DFT results

We ran PBEsol on Na$_2$PtH$_6$ [Fm-3m, No. 225] and found that its polycrystalline shear modulus in the Voigt-Reuss-Hill approximation is 16.55 GPa, its Young's modulus (Voigt–Reuss–Hill average) is 40.66 GPa, its C11 is 44.63 GPa, its C12 is 15.10 GPa and its C44 is 17.86 GPa.

We ran PBEsol on hexagonal close-packed Y and found that its DOS within ~0.2 eV of E$_F$ is 1.943 states/eV per atom and its average Fermi velocity is 2.651 10⁵ m/s.

We ran r²SCAN+rVV10 on PtReS$_4$ [P2/m, No. 10] (pressurized to 4 GPa) and found that its DOS within ~0.2 eV of E$_F$ is 0.489 states/eV per atom.

When VMnAg$_5$ [Cm, No. 8] is calculated with PBEsol (remark: not the ground state), the DOS within ~0.2 eV of E$_F$ is 0.785 states/eV per atom, the spin polarization P close to the Fermi level is 48.65 % and the maximum spin magnetic moment on a single atom is 3.927 μ_B.